At the r²SCAN level, the Sr_Al defect in cubic ordered Ga₀.₇₅Al₀.₂₅P (P4̄3m, No. 215) (ordered alloy) (remark: this charge state isn't settled) shows a nearest-neighbour Sr–P distance, charge state +1 of 2.80 Å and a strontium displacement from the lattice site in the +1 charge state of 0.59 Å.